Calculated properties

Formula	Space group	System	Method	Result
cubic GeF₄ (germanium(IV) fluoride)	I4̄3m	pressurized to 4 GPa	PBEsol+D3	lowest optical phonon at the zone centre (negative if imaginary) 148.4 cm⁻¹
monoclinic SrPdO₃	C2/m	ε_biax = -1% in the (010) plane	r2SCAN meta-GGA	lowest optical phonon at the zone centre (negative if imaginary) 79.28 cm⁻¹; mean electronic relative permittivity 5.460; long-wavelength refractive index (mean over directions) 2.337